{"formula": "wurtzite GaN", "case": "Li_{Ga}-F_{i} pair, charge -2, spin 1/2, about Cs symmetry, nucleus: N with 4 Ga at 1.93 to 1.97 Å, 2.76 Å from the atom with the most spin", "xc": "HSE06", "¹⁴N principal hyperfine coupling constant (smallest in magnitude) [MHz]": 9.56, "nitrogen-14 hyperfine interaction tensor eigenvalue with the middle absolute value [MHz]": 9.65, "A(¹⁴N) principal value (largest in magnitude) [MHz]": 20.4, "core polarisation term of the ¹⁴N isotropic HFCC [MHz]": -3.39}